Simulation summary

gaseous AlCl(NMe2), name: chloro(dimethylamido)aluminium
functional: G0W0@ωB97X-D3(BJ)//ωB97X-D3(BJ)
remark: not checked against measurements
binding energy of occupied level 13, counted from the highest, with levels of like energy grouped: 23.1 eV
binding energy of occupied level 14, counted from the highest, with levels of like energy grouped: 24.6 eV
binding energy of occupied level 15, counted from the highest, with levels of like energy grouped: 27.6 eV

α-quartz SiO2(10-10) with 7.6 vicinal silanols per nm², etch step (*O)2SiF2 + Cl2(g) → (*O)SiClF2 + *OCl (Cl2 breaking the Si-O back bond; once the site has reacted with 1 HF), 1.31 nm² cell
functional: HSE06-D3(BJ)//r2SCAN+rVV10
remark: not checked against measurements
binding energy of the reactant to the surface (negative if bound): -0.33 eV
energy of the product state with respect to the non-interacting reactants: 2.10 eV
energy change on forming the product from the separated reactants at the most favourable site identified: 1.75 eV

amorphous InGaZnO4 surface with 6.9 OH groups per nm², band of the C-C stretch of CH3 bonded to C (mixed with the rock of CH3 bonded to C; the 2nd highest in wavenumber of 4 such; one mode per cell) at the reacting site before the step O-SiH2(NHtBu)* + H2O → O-SiH2(OH)* + tBuNH2 (earlier: SiH2(NHtBu)2 binds at O-H and loses NHtBu as tBuNH2), cell area 1.2 nm²
functional: r2SCAN+rVV10
remark: not checked against measurements; one small patch, and a learned potential made the glass
infrared intensity per cell for polarization perpendicular to the surface: 0.1 km/mol

o-hafnium dioxide (Pca2_1, No. 29), N-Al pair (N_O–Al_Hf), charge +1, spin 1/2, on the O site with 3 Hf at a mean 2.10 Å, about C1 symmetry, nucleus: Al with 4 O at 1.81 to 2.02 Å and 1 N at 1.93 Å, part of the defect, 1.93 Å from the atom with the most spin
functional: r2SCAN on HSE06 geometries
remark: the electron may be partly the host's own; the isotropic part lacks core polarization
²⁷Al isotropic hyperfine coupling constant: -36.1 MHz
b(²⁷Al) = (A∥ − A_iso)/2: 0.66 MHz